Computed values

crystal; symmetry; experiment; functional; remark; magnetic moment [Bohr magnetons per atom]
Ga3ScO6; #8; -; r2SCAN meta-GGA; -; 0.00
CuAcO3; #221; -; r²SCAN+U; -; 0.00
Ru4Nb5B; #139; -; r2SCAN meta-GGA; the magnetic order is undecided; 0.03
Sr3As4O12I2; #148; -; r²SCAN+rVV10; -; 0.00
iron sesquioxide (Fe2O3); #12; Fe2O3 (γ (maghemite), cubic): saturation moment per atom = 0.48 μB; r²SCAN+U+rVV10; -; 0.50
Nb3CaLiO6; #188; -; r2SCAN meta-GGA; -; 0.00
Hf12Re3Ir49; Fm-3m; -; r2SCAN meta-GGA; -; 0.00
VNbAl2Te6; #2; -; r²SCAN+rVV10; the magnetic order is undecided; 0.01